DFT results

According to harmonic transition-state theory on RPBE//rev-vdW-DF2, CHOH(a) → HCO(a) + H(a) on NiSi(111)-Ni/Si has a decadic logarithm of the forward rate coefficient in s⁻¹ at 200 °C of 9.3, a decadic logarithm of the forward rate coefficient in s⁻¹ at 300 °C of 9.9, a decadic logarithm of the forward rate coefficient in s⁻¹ at 400 °C of 10.4 and a log10(k_rev/s⁻¹) at 300 °C, per site at unit coverages of -1.5. According to rev-vdW-DF2//r2SCAN+rVV10, the etch step (*O)Si(CH3)3 + HF(g) + HF(g) → *OH + HF(g) + SiF(CH3)3(g) (HF breaking the last Si-O back bond, with a second HF as the proton's relay) on α-cristobalite SiO2(101) with 2.4 OSiMe3 and 2.4 OH per nm² (1.63 nm² cell) (remark: r2SCAN+rVV10 missed its lab check on barriers; a higher saddle may lie on the way) has an intrinsic barrier from the adsorbed state of 1.43 eV, a transition state energy with respect to the separated reactants of 0.17 eV and a barrier for the reverse step, starting from the adsorbed products of 1.45 eV. According to r2SCAN with a full core hole, an O atom (of a hydroxyl; neighbours Ga at 1.97 Å (which has 5 O), Zn at 2.10 Å (4 O), Zn at 2.21 Å (4 O); H at 0.971 Å; 0.97 Å from the defect) at interstitial H (charge +1; as a hydroxyl; nearest metals Ga at 2.3 Å, Zn at 2.4 Å, Zn at 2.5 Å, Zn at 2.6 Å and In at 3.1 Å) in amorphous 1:1:2 indium-gallium-zinc oxide (1 eV smearing, energy calibration from the experimental ZnO peak position) (remark: such values missed their lab check; a learned potential made the glass) has an O K-edge XANES onset energy at σ = 0.25 Mb of 533.56 eV, a spectral centroid Ec of the oxygen K-edge absorption in the range 528 to 548 eV of 539.19 eV, a position of the 1st of 3 absorption peaks at the O K edge of 535.4 eV, a photon energy of O K-edge absorption peak 2 of 3 of 539.0 eV and an energy of the 3rd of 3 peaks in the O K-edge XAS spectrum of 542.3 eV. According to HSE06-D3//r2SCAN+rVV10, CF2 adsorbed on amorphous Al2O3 with 7.2 F per nm² (coverage 0.90 per nm², reacted: split into CF (on Al and O) and F (on Al), 1 C-F bond opened) (remark: not checked against measurements; one small patch, and a learned potential made the glass; the surface is metastable, as it has a lower form; other products may be lower) has an energy change on reactive adsorption of the gas-phase molecule (negative if exothermic) of -3.05 eV. According to harmonic transition-state theory on r2SCAN+rVV10//rev-vdW-DF2, CH₃CCH₃(a) → CH₃CCH₂(a) + H(a) on TiN(100)-N/Ti (remark: the same calculation in rev-vdW-DF2 missed its lab check on barriers) has a decadic logarithm of the forward rate coefficient in s⁻¹ at 200 °C of 4.8, a decadic logarithm of the forward rate coefficient in s⁻¹ at 300 °C of 6.5, a decadic logarithm of the forward rate coefficient in s⁻¹ at 400 °C of 7.7 and a log10(k_rev/s⁻¹) at 300 °C, per site at unit coverages of 5.2. At the r2SCAN+rVV10 level, Pca2_1 ZrO₂:(Gd,Sc) with 3.12% Gd and 3.12% Sc on the cation sublattice and 1.56% charge-compensating V_O on the O sublattice (zero pressure, one Zr₃₀GdScO₆₃ SQS) (remark: not checked against measurements) shows a polycrystalline bulk modulus in the Hill approximation of 208 GPa and a G_VRH of 101 GPa. At the ωB97M-V//ωB97X-D3(BJ) level, SnH⁺ formation from gas-phase SnHI (e⁻ + SnHI → SnH⁺ + I + 2e⁻) (remark: not checked against measurements) shows a thermochemical threshold Eth(0 K) of 9.85 eV. According to PBE0-D3(BJ)//ωB97X-D3(BJ), gaseous InMeF(dmp) (name: (3-dimethylaminopropyl)fluoro(methyl)indium) (remark: not checked against measurements; the ion is at best metastable) has a vertical photodetachment energy of the anion in its rearranged form of 1.00 eV.